First-principles data

r²SCAN run on Cl in place of Al at the Σ = 5 (310) symmetric tilt grain boundary (tilt axis [001]) in θ-CuAl2, substitutional at an Al site 0.3 Å from the GB plane, one solute per 0.91 nm² (remark: not checked against measurements; the solute relaxes over 1 Å off that site) finished: segregation energy from a substitutional site in bulk CuAl2 (negative if bound) = -0.62 eV